DFT results

formula; case; functional; remark; standard Gibbs energy change at 25 °C [kJ/mol]
aqueous conversion of [Co(C2H7NO)(H2O)4]²⁺ (octahedral, quartet, ligand bound by 1 alcohol OH and 1 amine N, protonated at coordinated alcohol O) to [Co(C2H7NO)(H2O)3]²⁺ (trigonal bipyramidal, quartet, ligand bound by 1 alcohol OH and 1 amine N, protonated at coordinated alcohol O); "balanced by liquid water; ligand, in any protonation state: ethanolamine"; r²SCAN-D4/SMD//B3LYP-D4 with no outer waters; not checked against measurements; 21.6
aqueous conversion of [CoCl2(H2O)4] (octahedral, quartet) to [CoCl2(H2O)3] (trigonal bipyramidal, quartet); mass-balanced with liquid-phase water; ωB97M-V/SMD//B3LYP-D4 with no outer waters; not checked against measurements; -1.1
aqueous conversion of [Ni(CO3)(H2O)4] (octahedral, triplet, ligand bound by 2 O) to [Ni(CO3)(H2O)5] (octahedral, triplet, ligand bound by 1 O); "balanced by liquid water; ligand, in any protonation state: carbonate"; ωB97M-V/SMD//B3LYP-D4 with 12 explicit outer waters and a learned potential's vibrations; "not checked against measurements; unsure by about 10 kJ/mol"; 8.0
the aqueous conversion of [Cd(C5H7O2)(H2O)5]⁺ (pentagonal bipyramidal, singlet, ligand bound by 2 carbonyl O) to [Cd(C5H7O2)(H2O)3]⁺ (trigonal bipyramidal, singlet, ligand bound by 2 carbonyl O); "balanced by liquid water; ligand, in any protonation state: acetylacetonate"; r²SCAN-D4/SMD//B3LYP-D4 with no outer waters; not checked against measurements; -4.1